Simulation summary

Calculations on tetragonal AgPd2Li(116) [I4/mmm, #139] with r²SCAN yield a surface energy per unit area of 1.27 J m⁻².
With r²SCAN, we obtain for monoclinic Zn7MgO8(001) [Cm, #8] (another termination) a surface energy per unit area of 1.20 J m⁻².
Calculations on tetragonal Cu3AsTe4(110) [I-42m, #121] with r2SCAN+rVV10 yield a surface energy per unit area of 0.46 J m⁻².
With r2SCAN+rVV10, we obtain for monoclinic Sb4Se3S3(10-3) [P21/m, #11] a surface energy per unit area of 0.27 J m⁻².
Calculations on the (10-13) surface of SrMg5 [P63/mmc] with r²SCAN yield a surface energy per unit area of 0.70 J m⁻².
Calculations on the (001) surface of AgBiOS [P4/nmm] with r2SCAN+rVV10 (remark: may be polar) yield a surface energy per unit area of 0.94 J m⁻².
Calculations on the (22-1) surface of ZnXe7I8F56 [C2/m] with r2SCAN+rVV10 (remark: perhaps lowered by a distortion) yield a surface energy per unit area of 0.19 J m⁻².
Calculations on orthorhombic Mn5GeSi2(001) [Cmcm, #63] with r2SCAN+rVV10 yield a surface energy per unit area of 1.82 J m⁻².
Calculations on the (101) surface of CaHf3N4 [I4/mmm] with r2SCAN+rVV10 yield a surface energy per unit area of 2.09 J m⁻².
Calculations on cubic Ru2WLi(331) [Fm-3m, #225] with r²SCAN yield a surface energy per unit area of 2.66 J m⁻².
Calculations on the (121) surface of Ca3Pd4As4 [Immm] with r²SCAN yield a surface energy per unit area of 0.78 J m⁻².
With r²SCAN, we obtain for orthorhombic AlScN2(320) [Pna21, #33] a surface energy per unit area of 1.90 J m⁻².
Calculations on rhombohedral Ga4CdP4S(11-26) [R3m, #160] with r²SCAN yield a surface energy per unit area of 0.91 J m⁻².
Calculations on cubic YGd3O6(111) [Ia-3, #206] with r2SCAN+rVV10 yield a surface energy per unit area of 1.17 J m⁻².
With r2SCAN+rVV10, we obtain for cubic InEu3O(110) [Pm-3m, #221] a surface energy per unit area of 0.99 J m⁻².
With r²SCAN, we obtain for hexagonal NiCo3(0001) [P63/mmc, #194] a surface energy per unit area of 2.35 J m⁻².